A15 Ta3Sb by r2SCAN+Gutzwiller => m*/m_band (Gutzwiller approximation) 1.03